r²SCAN+rVV10 gives Zr2TiMoSe8 (zirconium titanium molybdenum selenide) [C2/m] a formation energy per atom of -1.17 eV per atom. hybrid DFT (HSE06) gives the Mg-Rh-Pd compound Mg6Rh2Pd [P-3m1] (remark: doubtful: it includes the strain energy of another functional's geometry) a formation energy per atom of -0.54 eV per atom.